Q: What does r2SCAN+rVV10 give for Rb$_{2}$ZnSnTe$_{4}$ in C2/c?
A: The net magnetization is 0.00 μB per atom.

Task: estimate the r2SCAN with independent particles and HSE06's gap, at long wavelengths result for orthorhombic perovskite CdTiO$_{3}$ in Pnma (gap: HSE06, wavelength: 589, thickness: 500).
Answer: independent-particle refractive index in the long-wavelength limit 2.36 and static birefringence Δn (IPA) 0.016

Q: What does HSE give for W7MoTe16 in P-6m2?
A: The theoretical E$_{gap}$ is 1.42 eV.

Q: What does r²SCAN give for a (1 0 1)-oriented Li$_{2}$CN$_{2}$ surface in I4/mmm?
A: The γ$_{surf}$ is 0.37 J/m^2.

Task: estimate the r²SCAN result for Li2CaO2 in P-3m1.
Answer: modulus of rigidity (G) 75 GPa and modulus of elasticity in tension 180 GPa

Q: What does r2SCAN+rVV10 give for tolbachite (CuCl$_{2}$) in C2/m?
A: The formation energy is -0.80 eV per atom.
Experimentally, it has a formation enthalpy of -220.1 kJ/mol (298 K).

Q: What does HSE06, with r2SCAN's spin-orbit correction give for MgSn$_{2}$O$_{5}$ in Cmcm (wavelength: 266, thickness: 1000, diameter: 30, bias: 2, gap: HSE06, bands: semilocal)?
A: The theoretical band gap energy E$_{g}$ of the photodiode material is 3.68 eV.

Task: estimate the r2SCAN+U result for Y$_{2}$Cu$_{12}$MgO$_{16}$ in Fm$\bar{3}$.
Answer: formation energy -1.37 eV per atom

Q: What does r²SCAN give for Ti$_{8}$C$_{3}$N$_{5}$ in R$\bar{3}$m?
A: The modulus of rigidity (G) is 207 GPa and the modulus of elasticity in tension is 499 GPa.

Q: What does r²SCAN give for a (2 1 0)-oriented NiPt$_{3}$Si$_{4}$ surface in P2$_{1}$/m (ISPIN = 1)?
A: The γ$_{surf}$ is 1.42 J/m^2.

Q: What does r2SCAN+rVV10 give for V$_{2}$O$_{5}$ in C2/m?
A: The modulus of rigidity (G) is 40 GPa and the modulus of elasticity in tension is 102 GPa.

Q: What does r2SCAN with the gap of HSE06, with independent particles give for Ba$_{2}$CaO$_{3}$ in P$\bar{3}$m1?
A: The n$_{max}$ at 532 nm is 1.97.